First-principles data

compound  system  theory  remark  interstitial O energy relative to the most stable O site there [eV]
O diffusion along the coincidence interface of Cu(111) with N-terminated wurtzite AlN(000-1)  matched at 13:9 surface cells, rotated by 13.9°, AlN strained by -2.2% and -2.2%  RPBE  the same calculation in r2SCAN missed its lab check; an idealized interface; some host atoms leave their sites in the lowest form; the cell's two interfaces act on each other across the thin layer  0.09